Simulation summary

POCl3 in Pnma, orthorhombic by r2SCAN+rVV10 -> hole mass (along b) 2.7 m_e, hole mass (along a) 3.5 m_e, hole mass (along c) 13 m_e
Mo3Sc2O12 in Pbcn, orthorhombic by r2SCAN shifted to the HSE06 gap -> onset of direct absorption at 1 per μm 5.27 eV, computed onset above band gap 0.12 eV, onset of direct absorption at 10 per μm 5.48 eV, direct absorption at 589 nm 0.00 per μm, efficiency of an ideal solar cell 0.5 μm thick by direct absorption 0.0 %